Simulation summary

YAu(110) (Cmcm, #63) by DFT-r2SCAN => WF 3.82 eV
MoSi2-type Hf2Cu(100) (I4/mmm, #139) by DFT-r2SCAN => WF 3.59 eV
TiVC2(10-14) (R-3m, #166) by DFT-PBEsol => WF 4.17 eV
Zr3Zn3C (Fd-3m), (110) surface by DFT-r2SCAN => WF 3.43 eV
Y3AlC(110) (Pm-3m, #221) by DFT-r2SCAN => WF 2.30 eV
Ti4GaC2(130) (Cmcm, #63) by r2SCAN+rVV10 => WF 4.13 eV
Ho4S3 (R-3m), (01-18) surface by DFT-r2SCAN => WF 2.55 eV
Sc5P4Se(001) (I4/m, #87) by DFT-r2SCAN => WF 3.78 eV
Ca8N5(221) (C2/m, #12) by DFT-r2SCAN => WF 2.53 eV
Fe3Ni2 (R-3m), (12-35) surface by DFT-r2SCAN => WF 4.25 eV
Hf2CuGe2 (C2/m), (31-1) surface by DFT-r2SCAN => WF 4.31 eV
Li2Y4InGe4(311) (C2/m, #12) by DFT-r2SCAN => WF 3.63 eV
Pd2Cu5Ga (Pbam), (021) surface by DFT-r2SCAN => WF 4.59 eV
Ni3InGa2(10-11) (P6/mmm, #191), NM calculation by DFT-PBEsol => WF 4.41 eV
Zr3Zn2O(100) (P4_132, #213) by DFT-r2SCAN => WF 3.62 eV
La5Hg2(201) (C2/c, #15) by DFT-r2SCAN => WF 2.90 eV
HfWSi(210) (Pnma, #62) by DFT-r2SCAN => WF 4.49 eV
diniobium carbide(221) (Pbcn, #60) by DFT-r2SCAN => WF 3.07 eV
Nb4NiGe(111) (P4/mcc, #124), NM calculation by DFT-r2SCAN => WF 3.95 eV
TaAl5(10-11) (P6_322, #182) by r2SCAN+rVV10 => WF 4.28 eV
Y3Rh4Hg (R-3m), (01-15) surface by DFT-PBEsol => WF 3.44 eV
Sc3HfO(111) (P4/mmm, #123) by r2SCAN+rVV10 => WF 3.91 eV
Sr3Cu4Zn4(100) (Immm, #71) by DFT-r2SCAN => WF 3.44 eV
Sc3Cu(120) (Pnma, #62) by DFT-r2SCAN => WF 3.09 eV